Computed values

ReSn3S6Se2 (space group Pm)
functional: rev-vdW-DF2
mean distance from the Re site to its 6 nearest neighbours: 2.453 Å

ReW3S4Te4 (space group Pm)
functional: r2SCAN+D3(BJ)
mean distance from the Re site to its 6 nearest neighbours: 2.547 Å